Simulation summary

## Pt3AgAu [Cm, No. 8]
SOGGA results
density of states within about 0.4 eV of the Fermi level: 0.892 states/eV per atom

## PtRh2S4 [I41/amd, No. 141]
AM05 results
density of states within about 0.4 eV of the Fermi level: 0.539 states/eV per atom

## PdPtSn [P-62m, No. 189]
HSE06 results
remark: doubtful
density of states within about 0.4 eV of the Fermi level: 0.218 states/eV per atom

## kingstonite (Rh3S4) [C2/m, No. 12], neutral point defect Va(S) (site 1 of 4), cell size N_atoms = 42
PBEsol results
density of states within about 0.4 eV of the Fermi level: 0.302 states/eV per atom

## TiVRuSn [F-43m, No. 216]
r²SCAN results
density of states within about 0.4 eV of the Fermi level: 0.199 states/eV per atom
spin polarisation near the Fermi level: -74.27 %
largest spin moment on one atom: 2.398 μB

## SnTe3 [P4/mmm, No. 123], point defect Bi(Sn), 1 in every 8 substituted
SOGGA11 results
density of states within about 0.4 eV of the Fermi level: 0.481 states/eV per atom

## Ti3TaIn2 [P4/mmm, No. 123], point defect Hf(Ta), 1 in every 4 substituted
PBEsol results
density of states within about 0.4 eV of the Fermi level: 0.966 states/eV per atom

## V5P3N [P63/mcm, No. 193], neutral point defect O(i), cell size N_atoms = 36
HSE06 results
density of states within about 0.4 eV of the Fermi level: 0.566 states/eV per atom

## Pd5Al2 [P-1, No. 2], neutral point defect Va(Pd) (13-fold site), cell size N_atoms = 28
HSE06 results
density of states within about 0.4 eV of the Fermi level: 0.294 states/eV per atom

## full-Heusler FeCo2Ge, point defect Al(Ge), 1 in every 8 substituted
r²SCAN results
density of states within about 0.4 eV of the Fermi level: 0.203 states/eV per atom
spin polarisation near the Fermi level: 50.30 %
net spin moment of the cell: 47 μB
largest spin moment on one atom: 3.120 μB

## Hf6Fe5Ni [Immm, No. 71]
PBEsol results
density of states within about 0.4 eV of the Fermi level: 0.686 states/eV per atom
shear modulus (Hill average): 69.45 GPa
Young's modulus (Hill average): 185.0 GPa
Poisson's ratio (Hill average): 0.332
longitudinal speed of sound in a polycrystal: 4.601 km/s
transverse speed of sound in a polycrystal: 2.310 km/s

## CoNi2InSb [P-6m2, No. 187], point defect Sn(In), 1 in every 6 substituted
HSE06 results
remark: doubtful: the cells may be in different spin or electronic states, so their differences needn't come from the stated change
density of states within about 0.4 eV of the Fermi level: 0.270 states/eV per atom

## Sr2MgPd4Si3 [P-4m2, No. 115]
r²SCAN results
density of states within about 0.4 eV of the Fermi level: 0.492 states/eV per atom

## Fe5Pt5Pd2 [C2/m, No. 12]
PBEsol results
density of states within about 0.4 eV of the Fermi level: 0.888 states/eV per atom
spin polarisation near the Fermi level: -32.93 %
largest spin moment on one atom: 3.032 μB

## modified-fluorite ruthenia, point defect Pt(Ru), 1 in every 8 substituted
SG4 results
density of states within about 0.4 eV of the Fermi level: 0.488 states/eV per atom

## Ir2Si [Pnma], Al substituting for Si, 1 in 8
HSE06 results
density of states within about 0.4 eV of the Fermi level: 0.282 states/eV per atom

## La2Ag2O5 [C2/m, No. 12]
r²SCAN-L results
density of states within about 0.4 eV of the Fermi level: 0.222 states/eV per atom

## Hf3Ge2 [P4/mbm]
rev-vdW-DF2 results
density of states within about 0.4 eV of the Fermi level: 0.667 states/eV per atom

## Y2ZnSn [P-1], As substituting for Sn, 1 in 8
LDA results
density of states within about 0.4 eV of the Fermi level: 0.923 states/eV per atom

## Y5Au2Sb [I4/mcm], In substituting for Au, 1 in 8
optB88-vdW results
density of states within about 0.4 eV of the Fermi level: 0.887 states/eV per atom

## AuNiSb [F-43m, No. 216], neutral point defect B(i), cell size N_atoms = 24
r²SCAN+SOC results
density of states within about 0.4 eV of the Fermi level: 0.460 states/eV per atom

## Pt2PdNi6 [P42/mnm, No. 136]
PBEsol results
density of states within about 0.4 eV of the Fermi level: 1.455 states/eV per atom
spin polarisation near the Fermi level: -54.03 %
largest spin moment on one atom: 0.750 μB

## Rb2TiF5 [P4/mmm, No. 123], point defect Br(F) (2-fold site), 1 in every 20 substituted
GAM results
density of states within about 0.4 eV of the Fermi level: 0.342 states/eV per atom
spin polarisation near the Fermi level: 99.86 %
net spin moment of the cell: 4 μB
largest spin moment on one atom: 0.962 μB

## W2MoAl [Ama2, No. 40], vanadium substituting for Mo, 1 in every 8 substituted
PBEsol results
density of states within about 0.4 eV of the Fermi level: 0.391 states/eV per atom